DFT results

a free-standing (101) film of 6 cation layers cut from tetragonal (P42/nmc) HfO2, indexed on a 3.6 × 3.6 × 5.2 Å cell, bare, doped with 1 Al for Hf and 1 interstitial H per 45 Å² cell, dopants in the outermost cation layer by r2SCAN+rVV10 (remark: not checked against measurements; includes the doped film's leaving its phase; the k-mesh can miss a band edge) → ionisation energy (face near the dopants) 4.47 eV, ionisation energy (far face) 7.25 eV, electron affinity (face near the dopants) 1.64 eV, electron affinity (far face) 4.42 eV, calculated band gap (counting any surface states) 2.83 eV
thermal atomic layer deposition of Mo on the (321) face of molybdenum from allyldicarbonyl(cyclopentadienyl)molybdenum(II) and then O3, doses: 10 Pa for 2 s then 100 Pa for 10 s, with 5 s purges by a mean-field microkinetic model on RPBE//rev-vdW-DF2 (worse than guessing on published processes) (remark: this model missed its lab check; every site acts as a step edge in the model; the precursor already loosens a ligand as it lands; the model has no sink for the precursor's carbon, so any that stays limits growth; saturation is unsure, as dense layers rebuild the surface; self-limited growth; the outcome rests on a by-product's vapour pressure, which is very unsure) → net Mo growth per cycle (300 °C) 1.7 atoms/nm²
dissociative electron capture by gaseous PHCl to give PCl + H⁻ by r2SCAN-D4//ωB97X-D3(BJ) (remark: not checked against measurements) → thermochemical threshold energy at 0 K 2.31 eV
Rh(111) slab carrying adsorbed Rh(cyclo[C(CH2)CHCHCHCH]) by r2SCAN+rVV10//rev-vdW-DF2 (remark: the same calculation in rev-vdW-DF2 missed its lab check; the slab's lower magnetic state isn't used) → formation energy (against Rh(s), CH4(g) and H2(g)) 6.22 eV
the reaction CH3CH2CHC* → CH3CHCHC* + H* on Si-terminated C49-TiSi2(021) (axes a < c < b) by optB88-vdW//rev-vdW-DF2 (remark: not checked against measurements) → reaction energy (each species adsorbed separately) -0.19 eV
2L InSe in the parallel AbbA BccB structure, under a vertical pressure of 2 GPa, sites lettered from the bottom, anions in capitals by rev-vdW-DF2 with spin-orbit coupling (remark: not checked against measurements) → valence band maximum relative to the vacuum above (at 0.19 of the way from Γ to K) -5.704 eV, share of the valence band maximum on layer 1 from the bottom 51 %, share of the valence band maximum on layer 2 from the bottom 49 %, conduction band minimum relative to the vacuum above (at Γ) -4.884 eV, share of the conduction band minimum on layer 1 from the bottom 46 %, share of the conduction band minimum on layer 2 from the bottom 54 %
a-In–Ga–Zn–O with cation ratio In:Ga:Zn = 1:1:2, O atom (bonded to 2 In and 2 Zn; 3.64 Å from the defect) at an O vacancy holding one H (charge +1; as H on metal; the missing O was bonded to 1 In and 3 Zn; nearest metals Zn at 1.8 Å, In at 2.1 Å, Zn at 2.3 Å, Zn at 2.5 Å and Zn at 3.6 Å) by LAK on r2SCAN geometries (remark: such values missed their lab check; a learned potential made the glass) → quadrupole coupling C_Q of ¹⁷O -3.33 MHz
diamond cubic Si, interstitial Nb, charge +2, spin 3/2, about Td symmetry, nucleus: Si with 4 Si at 2.35 to 2.36 Å, 5.96 Å from the atom with the most spin, mean of 12 alike by HSE (remark: sensitive to the k-mesh; the isotropic part lacks core polarization) → principal ²⁹Si hyperfine value (smallest in size) -1.48 MHz, principal ²⁹Si hyperfine value (middle in size) -1.48 MHz, principal ²⁹Si hyperfine value (largest in size) -2.45 MHz
oxygen interstitial (O_i) in amorphous In-Ga oxide with In:Ga = 1:5, at a site where it rests at charge 0 as a peroxide ion, with O bonded to Ga at 1.88 Å, In at 2.13 Å, and O bonded to Ga at 1.86 Å by HSE06 (relaxed in HSE06) (remark: a learned potential made the glass; not checked against measurements, and a related check on crystals missed; one site in one model; includes a lasting rearrangement of the glass) → transition level below conduction band (-1/-2) 1.73 eV, transition level above valence band (0/-2) 1.83 eV, transition level above valence band (-1/-2) 1.43 eV
individual Cu ad-atom on Cu(100) whose topmost layer has one in four atoms replaced by Pb by r2SCAN+rVV10 (remark: not checked against measurements; the adatom is metastable, as it's lower once it enters or rearranges the surface; the added element's arrangement is assumed) → hopping diffusion barrier in the easiest direction 0.457 eV, barrier for exchange with a surface atom 0.273 eV
gas-phase dissociative electron attachment e⁻ + Fe(acac) → Fe⁻ + acac, acac: acetylacetonato by PBE0-D3(BJ)//ωB97X-D3(BJ) (remark: not checked against measurements; a ground state's spin is unsure) → thermochemical threshold energy at 0 K 3.30 eV
gas-phase dissociative ionization e⁻ + TiCl3(OSiMe3) → TiCl2(OSiMe3) + Cl⁺ + 2 e⁻ by B2GP-PLYP-D3(BJ)//ωB97X-D3(BJ) (remark: not checked against measurements) → thermochemical threshold energy at 0 K 17.04 eV
Ge(OH)2⁻ + H dissociation channel of electron attachment to an isolated GeH(OH)2 molecule by B2GP-PLYP-D3(BJ)//ωB97X-D3(BJ) (remark: not checked against measurements) → thermochemical threshold energy at 0 K 0.98 eV
gas-phase reaction SiCl3(CH2CH2CH3) + Si(OH)2(OSiH3)2 → Si(OH)(OSiH3)2(OSiCl2(CH2CH2CH3)) + HCl, second reactant: a molecular model of a geminal silanol; surface modeled: silica by r2SCAN-D4//ωB97X-D3(BJ) (remark: not checked against measurements; part of the path wasn't followed, so the barrier may be higher) → activation enthalpy at 298 K (from separated reactants, singlet path) 47.6 kJ/mol
4H-SiC (P6_3mc), Au substituting for C, 4H polytype, hexagonal (h) C site, charge +1, no free-carrier scattering, 1e20 defects/cm³ by HSE06 (partly with r2SCAN force constants) + T-matrix and Boltzmann transport (remark: the same calculation in r2SCAN missed its lab check on dopants that give free carriers; the defect's scattering is probably a little low; from a small supercell, whose images affect the defect strongly) → mean phonon-defect scattering rate (2 THz) 20 ns⁻¹, mean phonon-defect scattering rate (3 THz) 240 ns⁻¹, mean phonon-defect scattering rate (4 THz) 100 ns⁻¹, mean phonon-defect scattering rate (6 THz) 250 ns⁻¹, mean phonon-defect scattering rate (8 THz) 180 ns⁻¹, mean phonon-defect scattering rate (12 THz) 160 ns⁻¹
pristine W(110), I atom (bonded to Hf, and to W of the surface; one of 2 alike) of intact adsorbed HfI4, coverage 0.88 per nm² by r2SCAN ΔSCF on r2SCAN+rVV10 geometries (remark: not checked against measurements; partly dissociated, with a bond stretched by over 18%) → core-level I 3d5/2 binding-energy shift (relative to I bonded to Hf in gaseous HfI4, after adding the adsorbate-free surface's work function) -1.42 eV, initial-state part of the I 3d5/2 shift (relative to I bonded to Hf in gaseous HfI4, after adding the adsorbate-free surface's work function) 0.86 eV, final-state (screening) part of the I 3d5/2 shift (relative to I bonded to Hf in gaseous HfI4, after adding the adsorbate-free surface's work function) -2.28 eV
rutile (TiO2), W substituting for Ti, charge +1, spin 1/2, about D2h symmetry, nucleus: O with 1 W at 1.92 Å and 2 Ti at 2.05 Å, 1.92 Å from the atom with the most spin, mean of 2 alike by HSE → isotropic ¹⁷O hyperfine coupling a 2.35 MHz, axial ¹⁷O hyperfine coupling b (A∥ = a + 2b) 1.28 MHz, quadrupole coupling eQVzz/h of ¹⁷O 1.50 MHz, field-gradient asymmetry η 0.39, net spin on the atom (in its Voronoi cell) -0.006 electrons, net p spin on the atom (in its PAW sphere) -0.013 electrons
Ti (P63/mmc), in tension along [10-10], other stresses relaxed by r²SCAN (remark: in r2SCAN the structure is unstable, or nearly so, even before it's strained; run without spin, though a magnetic state lies lower at the highest stress) → transverse strain (perpendicular to the load and to [-12-10], at 15% tensile strain) -7.2 %, transverse strain (perpendicular to the load and to [-12-10], at 17.5% tensile strain) -9.0 %, transverse strain (perpendicular to the load and to [-12-10], at 20% tensile strain) -10.6 %, transverse strain (perpendicular to the load and to [-12-10], at 22.5% tensile strain) -12.4 %, transverse strain (perpendicular to the load and to [-12-10], at 25% tensile strain) -14.3 %
gas-phase reaction GaMe2(O2CH) → GaMe2 + O2CH by a collision-limit estimate on ωB97M-V//PBE0-D3(BJ) (remark: not checked against measurements) → log10 of an upper bound on the high-pressure rate constant in s⁻¹ (200 °C) -35.1, log10 of an upper bound on the high-pressure rate constant in s⁻¹ (300 °C) -25.5, log10 of an upper bound on the high-pressure rate constant in s⁻¹ (400 °C) -18.8
Al–N bond-breaking reaction in the etching of AlN by aqueous HF2⁻ with NH4⁺, modeled by the Al(OH)2(H2O)-NHAl(OH)2(H2O) cluster, 3 further explicit waters, etchant at 1 mol/L, its parts already together, a path on which the metal first binds the new group by ωB97M-V/C-PCM//B3LYP-D4 (remark: this method missed its lab check; includes the metal's uptake of water; the metal may hold too few waters; forms with a further bridge, which can be much lower, were left out) → Gibbs energy of the product complex relative to the separated reactants (25 °C) -116.1 kJ/mol
Al(CH3CH(CH2)CH3)3 → Al(CH3CH(CH2)CH3)2 + CH3CH(CH2)CH3 (all species adsorbed, IrAl(110), Al/Ir termination) by rev-vdW-DF2 (remark: this method missed its lab check; no saddle, as the path falls straight to the products; the top lies below the separated reactants or products) → energy of the proposed path's top above the adsorbed reactant -0.06 eV, energy of the proposed path's top relative to the gas-phase reactant -1.85 eV
reaction Ir(CH2CHCH2)(CO)3* + H* → Ir(CO)3* + CH3CHCH2* on Ir(211) precovered with 5.5 H per nm², 1.82 nm² cell by rev-vdW-DF2 (remark: this method missed its lab check on clean surfaces' barriers; only an estimate, as no saddle converged; the clean surface's value is doubtful) → energy of the transition state less that on the clean surface, both relative to the gas 1.21 eV
the gas-phase reaction MoOCl → MoCl + O by a collision-limit estimate on PBE0-D3(BJ) with Lindemann falloff (remark: not checked against measurements) → log10 of an upper bound on the rate constant in s⁻¹ (300 °C, in 100 Pa of N2) -42.5
elementary step Ti(CH2)Cl3* + * → TiCl3* + CH2* on Al-terminated Al3Ti(110) by optB88-vdW//rev-vdW-DF2 (remark: this method puts whole depositions too far uphill) → reaction energy (each species adsorbed separately) 0.07 eV